First-principles data

RPBE predicts that diffusion of the pair of substitutional B and a vacancy on Si sites along the (103)[010] symmetric tilt grain boundary in C11b WSi2 (remark: not checked against measurements) has a segregation energy from the same defect in bulk WSi2 (negative if bound) of -1.74 eV.